| Compound | Space group | Method | Rigidity modulus [GPa] | Young's modulus [GPa] | lab value |
|---|---|---|---|---|---|
| HfBeC | P63/mmc | r2SCAN meta-GGA | 216 | 492 | - |
| tetragonal CoSc$_2$RhTe$_2$ | P$\bar{4}$m2, #115 | r2SCAN meta-GGA | 62 | 158 | - |
| tetragonal HfZr$_2$Pd | P4mm, #99 | r2SCAN meta-GGA | 46 | 123 | - |
| monoclinic TlSrMg$_3$V$_3$O$_{12}$ | C2/c, #15 | r2SCAN meta-GGA | 48 | 125 | - |
| cubic ScZrTc$_2$ | Fm$\bar{3}$m, #225 | DFT (PBEsol) | 50 | 136 | - |
| monoclinic Cs$_2$RbCa$_2$Mo$_2$O$_8$(AsO$_4$) | C2/c, #15 | r2SCAN meta-GGA | 24 | 62 | - |
| monoclinic KNaAl$_2$Sb$_8$ | Pm, #6 | r²SCAN+rVV10 | 16 | 40 | - |
| orthorhombic LiPtSbS$_2$ | Pca2$_1$, #29 | r²SCAN+rVV10 | 36 | 93 | - |
| hexagonal Pt$_2$Te$_3$ | P6$_3$/mmc, #194 | DFT-LDA | 33 | 87 | - |
| cubic Cs$_2$SnI$_6$ | Fm$\bar{3}$m, #225 | r²SCAN+rVV10 | 7 | 19 | - |
| monoclinic BiAsO$_3$ | P2$_1$, #4 | r²SCAN+D4 | 22 | 52 | - |
| iodargyrite (AgI) | - | r2SCAN meta-GGA | 5 | 14 | shear modulus 4.4 GPa (β), Young's modulus 12 GPa (β) |